Simulation summary

With GGA-PBEsol, we obtain for a two-dimensional (2D) nanosheet of zinc(II) iodide a mean in-plane Young's modulus of the sheet of 31.55 N/m.